{"formula": "Mg2Y6Ga3Si", "sg": "I4mm", "case": "biaxially strained by -2.4% in the (001) plane, cell otherwise fixed", "xc": "r2SCAN", "electronic density of states near the Fermi level (within about 0.4 eV) [states/eV per atom]": 0.559, "strain energy Es [meV/atom]": 12.20, "mean in-plane stress σ∥ (positive = tensile) [GPa]": -3.533}
{"formula": "In3Al3As4Sb2", "sg": "Cm", "xc": "HSE06", "calculated Eg [eV]": 0.65}
{"formula": "MgAuIn", "sg": "F-43m", "xc": "PBEsol", "elastic modulus C44 [GPa]": 22.65, "orientationally averaged unscreened plasma frequency [eV]": 7.509, "ρ0λ averaged over transport directions [10⁻¹⁶ Ω m²]": 9.960, "polycrystalline Poisson's ratio ν (Hill average)": 0.364, "polycrystalline longitudinal sound velocity [km s⁻¹]": 3.479, "polycrystalline transverse sound velocity [km s⁻¹]": 1.609}
{"formula": "AuAsS", "sg": "Cm", "xc": "rVV10", "mean atomic volume [Å³/atom]": 22.0}
{"formula": "KRbCrH5", "sg": "Pmmm", "xc": "optPBE-vdW", "remark": "not the ground state", "calculated Eg [eV]": 1.05}
{"formula": "CdHg2S3", "sg": "I-4m2", "xc": "PBEsol", "elastic modulus C44 [GPa]": 24.80, "polycrystalline Poisson's ratio ν (Hill average)": 0.377, "polycrystalline longitudinal sound velocity [km s⁻¹]": 3.512, "polycrystalline transverse sound velocity [km s⁻¹]": 1.563, "Debye temperature from elastic constants [K]": 178.9}
{"formula": "Sc6Al2CN", "sg": "Fm-3m", "case": "uniaxially strained by +2.4% along [111]", "xc": "PET-OMAD-S (machine-learned potential)", "mean atomic volume [Å³/atom]": 17.6}
{"formula": "Sc6As2PSe3", "sg": "C2/m", "xc": "SG4", "mean atomic volume [Å³/atom]": 19.4}
{"formula": "InAlB2N4", "sg": "Pm", "case": "-2.25% uniaxial strain along [001]", "xc": "HSE06", "calculated Eg [eV]": 3.70}
{"formula": "Ga2Al3As3Sb2", "sg": "Imm2", "case": "biaxially strained by +3% in the (001) plane, cell otherwise fixed", "xc": "PBEsol", "remark": "without LO-TO splitting", "maximum zone-center phonon frequency (no LO-TO splitting) [1/cm]": 337}
{"formula": "Zn3S2Te", "sg": "I-4m2", "xc": "PBEsol", "mean atomic volume [Å³/atom]": 21.9}
{"formula": "Ba2Bi2O2Te2S", "sg": "C2/m", "xc": "SevenNet-0 (machine-learned potential)", "formation energy from the elements [eV per atom]": -1.45}
{"formula": "TaAu2", "sg": "P63/mmc", "xc": "optPBE-vdW", "mean atomic volume [Å³/atom]": 18.1}
{"formula": "CsSnF2Br", "sg": "Cm", "case": "uniaxially strained by +1.5% along [010]", "xc": "PBEsol+D3(BJ)", "mean atomic volume [Å³/atom]": 27.4}
{"formula": "Hf5ZrAs8", "sg": "I-4", "xc": "PBEsol", "calculated Eg [eV]": 0.00}
{"formula": "VTa2Nb2", "sg": "C2/m", "xc": "PBEsol", "K0 [GPa]": 193}
{"formula": "BAl4Sb3As2", "sg": "R3m", "xc": "optB88-vdW", "electronic density of states near the Fermi level (within about 0.2 eV) [states/eV per atom]": 0.061}
{"formula": "MgSnPAs", "sg": "I2_12_12_1", "xc": "PBEsol", "remark": "without LO-TO splitting", "maximum zone-center phonon frequency (no LO-TO splitting) [1/cm]": 337}
{"formula": "Ta3Pd", "sg": "Cmmm", "xc": "r2SCAN", "electronic density of states near the Fermi level (within about 0.2 eV) [states/eV per atom]": 0.931, "mean Fermi velocity ⟨vF⟩ [10⁵ m/s]": 4.154, "orientationally averaged unscreened plasma frequency [eV]": 5.779, "ρ0λ averaged over transport directions [10⁻¹⁶ Ω m²]": 7.856}
{"formula": "orthorhombic Cu2GeSe3", "sg": "Imm2", "case": "(010) in-plane biaxial strain of +1%", "xc": "PBEsol", "remark": "without LO-TO splitting", "maximum zone-center phonon frequency (no LO-TO splitting) [1/cm]": 261}
{"formula": "LaScSe2O2", "sg": "Aea2", "xc": "r2SCAN", "mean atomic volume [Å³/atom]": 18.7}
{"formula": "Na2Li2SrP2", "sg": "R-3m", "xc": "LDA", "electron effective mass [m0]": 0.38}
{"formula": "TiMoN", "sg": "P4/nmm", "xc": "r2SCAN", "mean atomic volume [Å³/atom]": 11.8}
{"formula": "In3GaS6", "sg": "R3", "xc": "r2SCAN+D3(BJ)-ATM", "formation energy from the elements [eV per atom]": -0.79}